First-principles data

| Compound | System | Theory | Remark | Adsorption energy of the intact molecule, negative when bound [eV] |
|---|---|---|---|---|
| amorphous HfO2 with 6.7 OH per nm² | H2O adsorbed on a full inhibitor layer of HCOOH (bound by HCOOH + OH* → CHO2* + H2O; 6.7 per nm²), 1.19 nm² cell | ωB97M-V//r²SCAN+rVV10 | r2SCAN+rVV10 missed its lab check on layers' densities and losses; one patch of a glass that a learned potential made | -0.73 |